When Sc3AsSe2 (Immm, #71) is calculated with r2SCAN, the one-dimensional r.m.s. amplitude of vibration of scandium atoms at 0 K is 0.049 Å, the one-dimensional r.m.s. amplitude of vibration of arsenic atoms at 0 K is 0.039 Å and the one-dimensional r.m.s. amplitude of vibration of selenium atoms at 0 K is 0.040 Å.
We ran r2SCAN on NZP-type calcium zirconium phosphate and found that its one-dimensional r.m.s. amplitude of vibration of calcium atoms at 0 K is 0.057 Å, its one-dimensional r.m.s. amplitude of vibration of zirconium atoms at 0 K is 0.034 Å, its one-dimensional r.m.s. amplitude of vibration of phosphorus atoms at 0 K is 0.040 Å and its one-dimensional r.m.s. amplitude of vibration of oxygen atoms at 0 K is 0.064 Å.
When La3AlO (Pm-3m, #221) is calculated with r2SCAN+rVV10, the one-dimensional r.m.s. amplitude of vibration of lanthanum atoms at 0 K is 0.038 Å, the one-dimensional r.m.s. amplitude of vibration of aluminum atoms at 0 K is 0.061 Å and the one-dimensional r.m.s. amplitude of vibration of oxygen atoms at 0 K is 0.058 Å.
We ran r2SCAN on Er2Mg2Ru (I4/mmm, #139) and found that its one-dimensional r.m.s. amplitude of vibration of erbium atoms at 0 K is 0.035 Å, its one-dimensional r.m.s. amplitude of vibration of magnesium atoms at 0 K is 0.065 Å and its one-dimensional r.m.s. amplitude of vibration of ruthenium atoms at 0 K is 0.037 Å.
When CaRh2Sn (Fm-3m, #225) is calculated with r2SCAN, the one-dimensional r.m.s. amplitude of vibration of calcium atoms at 0 K is 0.045 Å, the one-dimensional r.m.s. amplitude of vibration of rhodium atoms at 0 K is 0.038 Å and the one-dimensional r.m.s. amplitude of vibration of tin atoms at 0 K is 0.034 Å.
We ran r2SCAN on CsSn (P-43n, #218) and found that its one-dimensional r.m.s. amplitude of vibration of cesium atoms at 0 K is 0.056 Å and its one-dimensional r.m.s. amplitude of vibration of tin atoms at 0 K is 0.050 Å.
When Sr3HoRhO6 (R-3c) is calculated with r2SCAN, the one-dimensional r.m.s. amplitude of vibration of strontium atoms at 0 K is 0.038 Å, the one-dimensional r.m.s. amplitude of vibration of holmium atoms at 0 K is 0.029 Å, the one-dimensional r.m.s. amplitude of vibration of rhodium atoms at 0 K is 0.030 Å and the one-dimensional r.m.s. amplitude of vibration of oxygen atoms at 0 K is 0.056 Å.
We ran r2SCAN+rVV10 on RbPrTe4 (P4/nbm) and found that its one-dimensional r.m.s. amplitude of vibration of rubidium atoms at 0 K is 0.056 Å, its one-dimensional r.m.s. amplitude of vibration of praseodymium atoms at 0 K is 0.038 Å and its one-dimensional r.m.s. amplitude of vibration of tellurium atoms at 0 K is 0.043 Å.
We ran r2SCAN on pseudobrookite magnesium dititanate and found that its one-dimensional r.m.s. amplitude of vibration of magnesium atoms at 0 K is 0.049 Å, its one-dimensional r.m.s. amplitude of vibration of titanium atoms at 0 K is 0.039 Å and its one-dimensional r.m.s. amplitude of vibration of oxygen atoms at 0 K is 0.055 Å.
When Al7C3N3 (P63mc) is calculated with r2SCAN, the one-dimensional r.m.s. amplitude of vibration of aluminum atoms at 0 K is 0.044 Å, the one-dimensional r.m.s. amplitude of vibration of carbon atoms at 0 K is 0.050 Å and the one-dimensional r.m.s. amplitude of vibration of nitrogen atoms at 0 K is 0.050 Å.
When BaGaSb (P3m1, #156) is calculated with r2SCAN+rVV10, the one-dimensional r.m.s. amplitude of vibration of barium atoms at 0 K is 0.041 Å, the one-dimensional r.m.s. amplitude of vibration of gallium atoms at 0 K is 0.047 Å and the one-dimensional r.m.s. amplitude of vibration of antimony atoms at 0 K is 0.041 Å.
We ran r2SCAN on Ba3MgSb2O9 (P-3m1, #164) and found that its one-dimensional r.m.s. amplitude of vibration of barium atoms at 0 K is 0.034 Å, its one-dimensional r.m.s. amplitude of vibration of magnesium atoms at 0 K is 0.051 Å, its one-dimensional r.m.s. amplitude of vibration of antimony atoms at 0 K is 0.028 Å and its one-dimensional r.m.s. amplitude of vibration of oxygen atoms at 0 K is 0.058 Å.
When lithium manganese(III) oxide (Pmmn, #59) is calculated with r2SCAN+U, the one-dimensional r.m.s. amplitude of vibration of lithium atoms at 0 K is 0.094 Å, the one-dimensional r.m.s. amplitude of vibration of manganese atoms at 0 K is 0.038 Å and the one-dimensional r.m.s. amplitude of vibration of oxygen atoms at 0 K is 0.056 Å.
We ran r2SCAN on NdPO4 (P21/c) and found that its one-dimensional r.m.s. amplitude of vibration of neodymium atoms at 0 K is 0.032 Å, its one-dimensional r.m.s. amplitude of vibration of phosphorus atoms at 0 K is 0.039 Å and its one-dimensional r.m.s. amplitude of vibration of oxygen atoms at 0 K is 0.057 Å.
We ran r2SCAN on ordered Hf0.5Ti0.5N (P4/mmm, #123) and found that its one-dimensional r.m.s. amplitude of vibration of hafnium atoms at 0 K is 0.026 Å, its one-dimensional r.m.s. amplitude of vibration of titanium atoms at 0 K is 0.044 Å and its one-dimensional r.m.s. amplitude of vibration of nitrogen atoms at 0 K is 0.050 Å.
We ran r2SCAN+rVV10 on Cs2NaLi2I5 (C2/m, #12) and found that its one-dimensional r.m.s. amplitude of vibration of cesium atoms at 0 K is 0.053 Å, its one-dimensional r.m.s. amplitude of vibration of sodium atoms at 0 K is 0.081 Å, its one-dimensional r.m.s. amplitude of vibration of lithium atoms at 0 K is 0.100 Å and its one-dimensional r.m.s. amplitude of vibration of iodine atoms at 0 K is 0.052 Å.